rev-vdW-DF2 gives the reaction Ru(Me-amd)2(CO)2* + O* → Ru(CH3NC(CH3)NCH2)(Me-amd)(CO)2* + OH* on Ru(10-11) (Me-amd: N,N'-dimethylacetamidinate) (remark: a lower path, on which other bonds change too, may exist) a TS C···H distance (bond cleavage) of 1.35 Å, a dTS(H-O), forming bond of 1.27 Å, a transition-state imaginary-mode wavenumber with immobile slab atoms, sign dropped of 1429 cm^-1, a net atomic Bader charges summed over the adsorbate in the transition state of -1.91 e and a zero-point energy contribution to the forward activation barrier of -0.12 eV.